Simulation summary

single W atom adsorbed on a pseudomorphic Cu bilayer on Ru(0001) by r2SCAN+rVV10 (remark: this method missed its lab check on metal adatoms; functionals disagree on its spin; the added element's arrangement is assumed; one such structure, met by chance) => adsorption energy from the free atom, once it has entered or rearranged the surface -4.954 eV
isolated Sb adatom on Cl-passivated Si(111) with one Cl per top-layer Si atom by r2SCAN+rVV10 (remark: not checked against measurements; one such structure, met by chance) => adsorption energy from the free atom, once it has entered or rearranged the surface -1.236 eV
a single Ta adatom at a close-packed step of fcc Co(100) by RPBE (remark: the same calculation in r2SCAN+rVV10 missed its lab check on metal adatoms; one such structure, met by chance) => adsorption energy from the free atom, once it has entered or rearranged the surface -7.043 eV